DFT results

| compound | case | functional | remark | O 1s core-level shift (CLS) from the mean O binding energy in the pristine film [eV] |
|---|---|---|---|---|
| amorphous InGaZnO4 (cooled at 3 K/ps) | O atom (neighbours Zn at 1.97 Å (which has 4 O), Zn at 1.98 Å (4 O), In at 2.22 Å (6 O), In at 2.35 Å (5 O); 2.48 Å from the defect) at an O vacancy holding one H (charge +1; as H on metal; the missing O was bonded to 2 In and 1 Zn; nearest metals Zn at 2.1 Å, In at 2.1 Å, In at 2.1 Å, Ga at 3.0 Å and Zn at 3.5 Å) | HSE06 ΔSCF on r2SCAN geometries | not checked against measurements; a learned potential made the glass; without the cell's charged background, about 0.2 eV higher per unit of positive charge | -0.01 |